{"compound": "3C-SiC", "system": "Mn interstitial (Mnᵢ), net charge: +2, number of unpaired electrons: 5", "method": "DFT (r2SCAN)", "distance from Mn to C (the 4 nearest C) [Å]": 1.96, "stretching force constant between Mn and C (the 4 nearest C) [eV/Å²]": 12.6, "distance from Mn to Si (the 6 nearest Si) [Å]": 2.34, "stretching force constant between Mn and Si (the 6 nearest Si) [eV/Å²]": 7.6}